Calculated properties

[r2SCAN+rVV10] amorphous-phase CaMgSi2O6, reaction Si-O + HF → Si-F + H-O of one molecule with one Si-O bond, at one 1.62 Å bond picked for a low transition state, with the attacked Si bonded to 4 O, and the leaving O to 1 Si and 2 Mg at angles of 110° and 120° to the bond, at the transition state (remark: a learned potential made the glass; other bonds change too; the highest of 2 saddles; the attacked bond doesn't fully break): ν_imag (rest of the glass frozen) = 472 cm^-1, distance between the attacked Si and the leaving O = 1.61 Å, Si···F separation of the attacked centre and the guest molecule's F = 2.83 Å, interatomic distance between the reacting molecule's F and the migrating H = 0.96 Å, interatomic distance between the departing O and the migrating H = 1.95 Å
[r2SCAN+rVV10] a-SiOCN (11 at.% H, Si40O40N18C10H14 supercell), reaction Si-O + H2S → Si-SH + H-O of one molecule with one Si-O bond, activated complex for one scissile bond (1.63 Å, chosen for a low TS), attacked Si center bound to 4 O, leaving-group O to 2 Si at 156° to the scissile bond (remark: the glass is a bond-switching model): ν_imag (rest of the glass frozen) = 106 cm^-1, distance between the attacked Si and the leaving O = 1.85 Å, Si···S separation of the attacked centre and the guest molecule's S = 2.49 Å, interatomic distance between the reacting molecule's S and the migrating H = 1.76 Å, interatomic distance between the departing O and the migrating H = 1.11 Å
[r2SCAN+rVV10] borophosphosilicate glass with a 3:2:14 molar ratio of boron to phosphorus to silicon (model composition Si28B6P4O75), reaction B-O + H2S → B-SH + H-O of one molecule with one B-O bond, at one B–O bond, 1.37 Å long, picked to give a low transition state, the attacked B bound to 3 O and the leaving O bound to 1 B and 1 Si at 127° to the bond, taken at the TS (remark: the glass is a bond-switching model): ν_imag (rest of the glass frozen) = 1023 cm^-1, distance between the attacked B and the leaving O = 1.57 Å, B···S separation of the attacked centre and the guest molecule's S = 2.10 Å, interatomic distance between the reacting molecule's S and the migrating H = 1.62 Å, interatomic distance between the departing O and the migrating H = 1.23 Å